First-principles data

Crystal, Space group, System, Functional, Remark, Result, lab value
ScFe2CP, Cmcm, "Mn substitutional on Sc (MnSc), sublattice concentration 1/6", r2SCAN, "doubtful: the cells may be in different spin or electronic states, so their differences needn't come from the stated change", electronic DOS in a window of about ±0.4 eV centered on the Fermi energy 0.488 states/eV per atom; spin polarisation of the electronic states near the Fermi level -4.37 %; total magnetic moment per cell 4.272 μB, -
VPtGa, I4mm, -, r2SCAN, -, unit cell dimension a 2.772 Å; c 11.04 Å; crystal density 12.36 g/cm^3; average nearest-neighbor distance ⟨dNN⟩ 2.668 Å; smallest interatomic separation 2.657 Å, -
Bi2S2Se, Immm, -, N12-SX, -, computed band-gap energy 1.30 eV, -
ZrTi3Ge2(100), I4mm, t_film = 7.4 Å, HSEsol, -, WF 3.85 eV, -
W2SnS5Te, Cm, -, r2SCAN+rVV10, -, average spacing between adjacent layers 6.325 Å, -
InGaNAs, Cm, -, PET-OMAD-S (machine-learned potential), -, isotropic shear modulus μ (Hill approximation) 37.24 GPa; VRH Young's modulus 97.62 GPa; Poisson's ratio (Hill) 0.311; Vickers hardness (empirical model) 5.623 GPa; vL (polycrystal) 4.734 km s⁻¹; isotropic aggregate VS 2.480 km s⁻¹, -
Sc2GeBr2, C2/m, -, r2SCAN+D3(BJ), -, volume 24.5 A^3/atom, -
Mg2In7(0001), P-31m, t_film = 21.9 Å, HISS, -, computed band-gap energy 0.00 eV, -
gray arsenic, R-3m, "2D sheet, 3L", rVV10, doubtful, WF 4.53 eV, As (R-3m): work function = 4.72 eV (photoelectric)
Ag9ZnIn2, P4/mmm, "neutral native Ag interstitial (Ag_i), 24-atom supercell, referenced to the pure elements", HSE06, doubtful: it includes the strain energy of another functional's geometry, defect formation energy 3.39 eV, -
MnCoO4, C2/m, "2D sheet, 3L", r2SCAN, -, EA 7.73 eV, -
BaSi2, P4332, "Rb substituting for Ba, 1 in 8", AM05, doubtful: it includes the strain energy of another functional's geometry, ΔE_sub 1.45 eV, -
BeZnSe2, -, "film, in (010) orientation,, ≈8-Å-thick layer, film plane {110} in the underlying cubic frame, outermost Se exchanged for Te", HSE12s, -, valence band maximum below the vacuum level 5.11 eV, -
Hf4GaC2Te, Amm2, -, r2SCAN, -, electronic DOS in a window of about ±0.4 eV centered on the Fermi energy 0.256 states/eV per atom, -
CaLaNi4In2, Pmm2, -, LDA, -, electronic DOS in a window of about ±0.4 eV centered on the Fermi energy 0.762 states/eV per atom, -
Zn5SSe3Te(11-20), R3m, t_film = 6.0 Å, PBEsol, -, computed band-gap energy 1.86 eV, -
indium bismuthide(100), P4/nmm, t_film = 4.9 Å, r2SCAN+D3(BJ), doubtful, WF 4.10 eV, -
CoNi2Cu(11-20), R-3m, t_film = 3.7 Å, r2SCAN, -, WF 4.23 eV, -
Zr7P4, P-1, "Se substitutional on P (SeP) (site 4 of 4), sublattice concentration 1/16", r2SCAN, -, electronic DOS in a window of about ±0.4 eV centered on the Fermi energy 0.598 states/eV per atom, -
Ta3Mo2Fe(110), P4/mmm, t_film = 4.5 Å, PBEsol, -, WF 4.53 eV, -
Sr2Si3, Cmcm, -, GAM, doubtful: it includes the strain energy of another functional's geometry, formation energy per atom -0.07 eV/atom, -
SrLaCoH6, F-43m, "(110) surface, 7.7 Å film", HSE06, -, computed band-gap energy 0.00 eV, -
Sr2ZnIn2, C2/m, "Ga substitutional on Zn (GaZn), sublattice concentration 1/6", r2SCAN+D3(BJ), -, electronic DOS in a window of about ±0.4 eV centered on the Fermi energy 0.588 states/eV per atom, -
D022 NbPd3, -, "Ta substitutional on Nb (TaNb), sublattice concentration 1/9", r2SCAN+SOC, -, ΔE_sub -0.17 eV, -